Calculated properties

Fe2CoNi3 in Cmmm, (100) surface, 5.2 Å film / r2SCAN+rVV10 (remark: doubtful: it includes the strain energy of another functional's geometry) / surface energy per unit area: 2.90 J/m2
ordered Ga<sub>0.5</sub>Al<sub>0.5</sub>P(0 0 1) in P2<sub>1</sub>/m, film 12.9 angstroms in thickness / PET-OMAD-S (machine-learned potential) / surface energy per unit area: 0.46 J/m2